Computed values

r2SCAN gives rhombohedral BaF6Os [R-3m] a maximum local spin moment of 1.210 μ_B.
r2SCAN predicts that Sn3Ge2 [Cm] has an atomic volume of 24 Å^3/atom.
SevenNet-l3i5 (machine-learned potential) gives MgCu5S5Se [P3m1] a C44 of 13.96 GPa, a Voigt-Reuss-Hill Poisson ratio ν_VRH of 0.404, an aggregate compressional wave velocity V_P of 4.947 km/s, a polycrystalline shear wave velocity of 1.984 km/s and a Debye characteristic temperature from elastic data of 251.6 K.
r2SCAN gives MoPO5 [C2/c] (at 6 GPa) a magnetic moment of 0.1 Bohr magnetons per atom.
GFN1-xTB (tight binding) predicts that ZrPt7 [Fm-3m] has an atomic volume of 18 Å^3/atom.
PBEsol gives monoclinic Al4Cr3Mg4 [Cm] a magnetic moment of 0.9 Bohr magnetons per atom.
r2SCAN gives cubic Cu3La3Sb4 [I-43d] (+1.5% biaxial strain parallel to (110)) a theoretical band gap of 0.3 eV.
MS-PBEl gives hexagonal As2CrZr6 [P-62m] (under 15 GPa) a density of electronic states g(E) within roughly 0.2 eV on either side of the Fermi level of 0.691 states/eV per atom.
HSE06 predicts that NpS [Fm-3m] (+0.8% biaxial strain in the (001) plane) has a theoretical band gap of 0.0 eV.
PBEsol gives cubic Mo3Ti [Fm-3m] a C44 of 58.70 GPa, a Voigt-Reuss-Hill Poisson ratio ν_VRH of 0.356, an aggregate compressional wave velocity V_P of 6.079 km/s, a polycrystalline shear wave velocity of 2.873 km/s and a Debye characteristic temperature from elastic data of 388.4 K.
LDA predicts that orthorhombic IrMnPtTi [Pmmm] has an atomic volume of 13 Å^3/atom.
OFR2 predicts that rhombohedral ordered In0.25Al0.75As0.25Sb0.75 [R3m] (in the unit cell of InAl3PSb3) has a theoretical band gap of 0.7 eV.
HSE06 gives Ti2Fe2Co2AlGa [P-4m2] a theoretical band gap of 1.2 eV.
r2SCAN predicts that monoclinic CGe4Si4Sn [Cm] has a unit-cell edge length a of 20.04 Å, a cell length b of 3.802 Å, a lattice constant c of 5.423 Å, a mass per unit volume of 4.447 g cm⁻³, an average nearest-neighbour interatomic distance of 2.240 Å and a lattice angle β of the conventional cell of 105.3 degrees.
PET-OMat-S (machine-learned potential) predicts that Mo3MnGa2C2 [P3m1] (remark: without LO-TO splitting) has a top zone-centre optical mode of 592 cm⁻¹.
PBEsol gives tetragonal Mn5WZr4 [P4/mmm] (in the unit cell of Ti4WMn5) a C13 of 221.2 GPa, a C33 of 533.0 GPa, a C44 of 72.97 GPa, a Voigt-Reuss-Hill Poisson ratio ν_VRH of 0.359, an aggregate compressional wave velocity V_P of 6.596 km/s and a polycrystalline shear wave velocity of 3.095 km/s.